Computed values

a-InGaZnO (In:Ga:Zn = 1:3:6), O atom (bonded to 1 Ga and 2 Zn; 2.82 Å from the defect) at an O vacancy (charge +2; the missing O was bonded to 1 Ga and 3 Zn; nearest metals Zn at 2.1 Å, Zn at 2.4 Å, Ga at 2.5 Å, Ga at 2.9 Å and Zn at 3.2 Å); LAK on r2SCAN geometries (remark: such values missed their lab check; a learned potential made the glass; the structure isn't a minimum in HSE06; includes a lasting rearrangement of the glass); ¹⁷O C_Q 5.43 MHz
amorphous CuAl (a-CuAl), generated by melt quenching; DFT-PBEsol (remark: a learned potential made the glass); density 5.51 g/cc; volume change from the C2/m crystal with as many atoms (uncertain by 0.5 points or more) 0.1 %
dissociative electron attachment to gas-phase In(NCO) giving In⁻ + NCO; B2GP-PLYP-D3(BJ)//ωB97X-D3(BJ) (remark: not checked against measurements; an atom's spin-orbit lowering may be too small); thermochemical threshold at 0 K 4.10 eV
F_i in the W(110)/a-SiO2/W(110) stack with 1.8 excess O per nm², d = 1.6 Å from the electrode's outermost plane, interface 1, 8.8×10¹³ cm^-2; DFT-HSE06 (remark: one site in one model); ΔN_Bader of the electrode due to the defect (positive for electrons gained) -0.68; Bader effective charge of the F atom (negative = electrons gained) -0.76 e
elementary step MoF6* → MoF5* + F* on H-covered Mo(321) with 10.8 preadsorbed H atoms per nm², slab cell with a surface area of 1.11 nm²; harmonic transition-state theory on rev-vdW-DF2 (remark: this method missed its lab check on clean surfaces' barriers; an adsorbed state may be short-lived; a ligand has nearly left the adsorbed molecule; may be too fast, as any rise to the separated fragments isn't counted; further bonds break past the saddle); log10(k1/s⁻¹), forward step, T = 200 °C 12.4; log10(k1/s⁻¹), forward step, T = 300 °C 12.4; log10(k1/s⁻¹), forward step, T = 400 °C 12.4
ZrO2, tetragonal, S.G. P42/nmc, cation sites 3.12% In and 3.12% Ta, fully relaxed Zr30InTaO64 supercell, one special quasi-random structure; DFT (LDA) (remark: the same calculation in r2SCAN+rVV10 missed its lab check; functionals disagree widely); average clamped static dielectric constant 46.5; ε_min^S (static, smallest principal value) 20.3; intermediate principal low-frequency dielectric constant at constant strain, ionic plus electronic 59.0; largest principal static εr at constant strain 60.2
bare copper(111), reaction [C5H4N]* + Ru(tmm)(CO)3 → [C5H4N]Ru(tmm)(CO)2* + CO (Ru(tmm)(CO)3 = tricarbonyl(trimethylenemethane)ruthenium) at a full inhibitor layer of pyridine (bound by pyridine → C5H4N* + ½ H2; 4.7 per nm²), in-plane cell area 1.48 nm²; r2SCAN+rVV10 (remark: not checked against measurements; from a constrained structure, not a true saddle); ΔE‡ relative to the separated reactants 3.06 eV; activation barrier from the adsorbed state 3.56 eV
gaseous SiF4; PBE0-D3(BJ); Si-F bond length 1.56 Å
N2H4 on a clean silicon (100) surface, p(2×2) reconstruction with asymmetric (buckled) dimers, coverage 0.85 per nm², reacted: split into 2 × NH2 (on Si), 1 N-N bond opened; RPBE-D3//r2SCAN+rVV10 (remark: the same calculation in r2SCAN+rVV10 missed its lab check; other products may be lower); reactive adsorption energy E_ads vs. gas-phase adsorbate (more negative = stronger binding) -3.98 eV
amorphous Ga-Zn oxide (Ga:Zn = 2:1), 96 O atoms, defect-free, quenched sample 2; DFT-r2SCAN (remark: such values missed their lab check; a learned potential made the glass); mean absolute ¹⁷O NQCC (C_Q) over all O nuclei 4.76 MHz; mean abs(C_Q) of ¹⁷O (76 sites, O–metal CN = 3) 5.09 MHz; mean abs(C_Q) of ¹⁷O (18 sites, O–metal CN = 4) 3.34 MHz
decomposition of chemisorbed or physisorbed NiCl2 to surface-bound NiCl and Cl on Ni/Si-terminated NiSi(111); rev-vdW-DF2 (remark: this method missed its lab check; it probably has a faster way to split); reaction barrier measured from the adsorbed reactant 0.20 eV; energy of the activated complex relative to the reactant in the gas phase -3.94 eV
an isolated pair of neutral Ru and Os atoms, lowest electronic state found, head-on collision, by centre-of-mass energy; scalar-relativistic r2SCAN (remark: not checked against measurements; lacks spin-orbit coupling, which matters here); minimum internuclear distance at a collision energy of 1 eV 1.698 Å; minimum internuclear distance at a collision energy of 3 eV 1.646 Å; minimum internuclear distance at a collision energy of 10 eV 1.532 Å; minimum internuclear distance at a collision energy of 30 eV 1.375 Å; minimum internuclear distance at a collision energy of 100 eV 1.163 Å
zinc-blende AlAs (F-43m), Co on Al's site, in its lowest form at each charge; DFT-HSE06 (remark: not checked against measurements); ΔEf (q = 0) at a hydrostatic volume change ΔV/V0 = -1.5% -11 meV; ΔEf (q = 0) at a hydrostatic volume change ΔV/V0 = +1.5% 9 meV; strain-induced change in formation energy of the defect in charge state 0, most favourable orientation, (001) biaxial strain of -2% -101 meV; strain-induced change in formation energy of the defect in charge state 0, most favourable orientation, (001) biaxial strain of +2% -86 meV; change in defect formation energy at -1% strain under uniaxial stress along [110] for charge state 0, most favorable orientation -54 meV; change in defect formation energy at +1% strain under uniaxial stress along [110] for charge state 0, most favorable orientation -19 meV
reaction Cu(hfac)2* → Cu(CF3C(O)CC(CF3)O)(hfac)* + H* on Al-terminated θ-CuAl2(001) precovered with 3.8 C2H5 per nm², 1.83 nm² cell, hfac: hexafluoroacetylacetonate; harmonic transition-state theory on RPBE//rev-vdW-DF2 (remark: the surface itself rearranges; the barrier may be too high, as the path starts above the reactants' lowest state; the layer rearranges into a higher form than its reference, and a lower one may exist; may be too fast, as any rise to the separated fragments isn't counted; the reactant is unbound in this method, so this means little); log10(k1/s⁻¹), forward step, T = 200 °C -9.9; log10(k1/s⁻¹), forward step, T = 300 °C -5.8; log10(k1/s⁻¹), forward step, T = 400 °C -3.0
elementary step SiHF2* + * → SiHF* + F* on Ru(0001); harmonic transition-state theory on r2SCAN+rVV10//rev-vdW-DF2 (remark: the same calculation in rev-vdW-DF2 missed its lab check on barriers; further bonds break past the saddle); log10(k1/s⁻¹), forward step, T = 200 °C 1.0; log10(k1/s⁻¹), forward step, T = 300 °C 3.1; log10(k1/s⁻¹), forward step, T = 400 °C 4.6
aqueous-phase Ge–O bond scission by HF + H3O⁺ in the SiGe model cluster GeH2(SiH3)-OH, associative mechanism, 3 additional explicit waters, preformed etchant complex at 1 mol/L; r2SCAN-D4/SMD//B3LYP-D4 (remark: this method missed its lab check; no saddle was found, so a constrained structure stands in for it); ΔG_TS1 referenced to the separate reactants (Ge–F bond making and H transfer, T = 25 °C) 34.9 kJ mol⁻¹; relative free energy of TS2 at 25 °C (Ge-O cleavage, separated reactants taken as zero) 19.6 kJ mol⁻¹
(100) surface of HfF4 with one extra HfF4 unit, reaction Hf* + F* + SiI4(g) → HfI* + SiFI3(g) at the added Hf atom (originally bonded to 6 F), 1.52 nm² slab cell; rev-vdW-DF2//r2SCAN+rVV10 (remark: not checked against measurements); reaction energy of ligand uptake -0.14 eV
interstitial O near the interface of amorphous HfO2 on amorphous InGaZnO4, 1.4 Å into the amorphous InGaZnO4 from interface 1, bonded to 1 O at charge +2, bonded to 1 Ga + 3 Zn at charge -2; DFT-HSE06 (remark: one site in one model; a metastable level; the glass itself may hold the carrier; includes a wider rearrangement of the stack; the defect moves or rebonds away from this site; this method missed its lab check; includes rebonding); configuration coordinate displacement ΔQ for the 0/-1 transition 7.1 amu^½ Å
Ru_1 on clean InP(110); rev-vdW-DF2 (remark: the same calculation in r2SCAN+rVV10 missed its lab check on barriers; the adatom is metastable, as it's lower once it enters or rearranges the surface; it may sink or react before it hops; it lies within the top layers, so is no ordinary adatom); adatom migration barrier for hopping in the most favourable direction 0.627 eV; Ed (hopping, second easiest direction) 1.732 eV
amorphous SiO2 with 4.1×10¹⁴ OH/cm², bis(ethylcyclopentadienyl)ruthenium adsorbed on a full inhibitor layer of trimethoxy(propyl)silane (bound by Si(nPr)(OMe)3 + H* → SiC5H13O2* + CH4O; 2.8 per nm²), less one molecule per cell,, in-plane cell area 1.45 nm²; transition-state theory on r2SCAN+rVV10 (remark: not checked against measurements; one patch of a glass that a learned potential made; the slab has a lower form; with estimated vibrations); molecular desorption activation energy from the local Arrhenius slope at 250 °C 0.73 eV; base-10 logarithm of the Arrhenius A factor for non-dissociative desorption in s⁻¹ at 250 °C 18.2; common logarithm of k_des in s⁻¹ for the molecularly adsorbed species leaving intact at 150 °C 9.5; common logarithm of k_des in s⁻¹ for the molecularly adsorbed species leaving intact at 250 °C 11.2; common logarithm of k_des in s⁻¹ for the molecularly adsorbed species leaving intact at 350 °C 12.3
elementary step Al(CH3)3* + RhCl3* → Al(CH3)3Cl* + RhCl2* on Al/Rh-terminated RhAl(110); rev-vdW-DF2 (remark: close to its periodic image, so may depend on the cell's size; further bonds break past the saddle); dTS(Rh-Cl), breaking bond 2.32 Å; transition-state Al–Cl distance for the bond being formed 5.91 Å; magnitude of the imaginary frequency at the transition state in the rigid-slab approximation 146 cm^-1; net adsorbate charge at the transition state from Bader analysis -1.48 e; ZPE correction to the forward barrier -0.01 eV
Al–Cl bond cleavage (Al(CH3CH(CH2)CH3)2Cl* → Al(CH3CH(CH2)CH3)2* + Cl*) on the Al/Ir termination of IrAl(110); harmonic transition-state theory on RPBE//rev-vdW-DF2 (remark: an adsorbate has partly split; the saddle has no imaginary mode on a rigid slab; the saddle is mainly another motion than the bond's breaking); log10(k1/s⁻¹), forward step, T = 200 °C 10.5; log10(k1/s⁻¹), forward step, T = 300 °C 10.8; log10(k1/s⁻¹), forward step, T = 400 °C 11.1
Re-substituted 2H-MoSe2 (P63/mmc, 2% of Mo replaced, N_Re = 3.2×10²⁰ cm⁻³), neutral dopants periodically arranged in the layered bulk, cell fixed to the undoped r2SCAN+rVV10 one, spin-orbit interaction omitted; TASK on r2SCAN+rVV10 geometries (remark: not checked against measurements; its carriers are neither clearly free nor bound); energy of the conduction valley at 0.25 of the way from K to H relative to the band edge (undoped host) 0.032 eV; depth of the valence valley at K below the valence band edge (undoped host) 0.330 eV; change on doping in the depth of the valence valley at K below the valence band edge -0.004 eV
Ca-doped tetragonal (P42/nmc) ZrO2 with Ca on 3.12% of cation sites and compensating vacancies on 1.56% of O sites, Zr31CaO63 SQS supercell, one configuration, matched to the polar phase's (001) plane at -2% biaxial strain, own lowest-energy orientation; DFT (LDA) (remark: the same calculation in r2SCAN+rVV10 missed its lab check); relative energy with respect to the ferroelectric Pca2_1 film -17.6 meV per formula unit